formula  system  theory  remark  result
interstitial carbon close to the interface of nitridated SiO2 on the polar faces of 4H-SiC  0.6 Å into the amorphous SiO2 from interface 2, the C face, (000-1), of 4H-SiC against nitrided SiO2, bonded to 1 N + 1 O + 1 Si at charge +2, bonded to 1 N + 1 O + 2 Si at charge -2  TASK  one site in one model; includes a wider rearrangement of the stack; its depth differs with its charge; the same calculation in HSE06 missed its lab check  effective correlation energy U_eff at charge state +1 -1.10 eV; effective correlation energy U_eff at charge state 0 3.86 eV
near-interfacial oxygen vacancy in the SiO2/GaN(1-100) system  5.4 Å from interface 1 in a-SiO2, coordinated by 2 Si  DFT-r2SCAN  one site in one model; the same calculation in HSE06 missed its lab check  effective correlation energy U_eff at charge state +1 -1.23 eV
Ge vacancy near the pseudomorphic Si0.5Ge0.5/Si(001) interface  depth 2.1 Å in Si0.5Ge0.5 from interface 1, 4 Si nearest neighbours  DFT-r2SCAN  one site in one model; a nearby site is lower; a lower state of another sort isn't counted; not converged with the cell's size; the same calculation in HSE06 missed its lab check  effective correlation energy U_eff at charge state -1 -0.01 eV
P on In's site near the interface of pseudomorphic In0.5Ga0.5As on InP(001)  3.8 Å into the InP from interface 1, at a site bonded to 4 P  HISS  one site in one model; the same calculation in HSE06 missed its lab check  effective correlation energy U_eff at charge state +1 0.13 eV; effective correlation energy U_eff at charge state 0 0.79 eV
vacant O site near the interface of orthorhombic-phase HfO2(100) on amorphous Al2O3  1.9 Å from interface 2 in a-Al2O3, coordinated by 3 Al  DFT-r2SCAN  one site in one model; not converged with the cell's size; a lower structure may be missing; the same calculation in HSE06 missed its lab check  effective correlation energy U_eff at charge state +1 -1.18 eV
O vacancy near the interface of amorphous HfO2 on monolayer MoS2  6.1 Å from interface 2 in a-HfO2, coordinated by 3 Hf  TASK  one site in one model; not converged with the cell's size; a lower structure may be missing; the same calculation in HSE06 missed its lab check  effective correlation energy U_eff at charge state +1 -0.70 eV
interstitial H near the SiO2/Si0.75Ge0.25(110) interface, with the Si0.75Ge0.25 strained to Si  0.3 Å deep in Si0.75Ge0.25 from interface 1, bonded to 2 Si in the +1 charge state and to 1 Si in the -1 state  DFT-HSE06  one site in one model; its rebonding leaves an atom further out short of a bond; this method missed its lab check  effective correlation energy U_eff at charge state 0 -0.60 eV
O_i point defect near the interface of a-Al2O3 on a-InGa3Zn2O8  depth of 6.9 Å in amorphous InGa3Zn2O8 from interface 2, 2 O neighbor(s) in charge state +2, 1 Ga and 2 In neighbor(s) in charge state -2  DFT-r2SCAN  one site in one model; includes a wider rearrangement of the stack; the defect moves or rebonds away from this site; not converged with the cell's size; its depth differs with its charge; the same calculation in HSE06 missed its lab check  effective correlation energy U_eff at charge state 0 -0.01 eV; effective correlation energy U_eff at charge state -1 -0.09 eV
a Si vacancy near the interface of Al2O3 on 4H-SiC(0001)  5.9 Å into the 4H-SiC from interface 1, the Si face, (0001), of 4H-SiC against Al2O3, at a site bonded to 4 C  TASK  one site in one model; the defect moves or rebonds away from this site; the same calculation in HSE06 missed its lab check  effective correlation energy U_eff at charge state +1 0.76 eV; effective correlation energy U_eff at charge state 0 -0.84 eV; effective correlation energy U_eff at charge state -1 1.00 eV
vacant O site near the interface of orthorhombic-phase Hf0.5Zr0.5O2(100) on amorphous Al2O3  0.8 Å into the orthorhombic Hf0.5Zr0.5O2 from interface 1, at a site bonded to 1 Al + 1 Hf + 1 Zr  DFT-HSE06  one site in one model; this method missed its lab check  effective correlation energy U_eff at charge state +1 0.14 eV
N_O defect near the interface between amorphous HfO2 and the amorphous InGa3Zn2O8 beneath it  a-InGa3Zn2O8 side, 1.5 Å from interface 1, local coordination 2 Ga + 1 Hf  DFT-r2SCAN  one site in one model; includes a wider rearrangement of the stack; not converged with the cell's size; an unsure charge correction; the same calculation in HSE06 missed its lab check  effective correlation energy U_eff at charge state +1 0.99 eV
single O vacancy in the near-interface region of an amorphous SiO2/(010)-oriented β-Ga2O3 structure  1.5 Å from interface 1 in a-SiO2, coordinated by 2 Si  DFT-r2SCAN  one site in one model; includes a wider rearrangement of the stack; the same calculation in HSE06 missed its lab check  effective correlation energy U_eff at charge state +1 -1.90 eV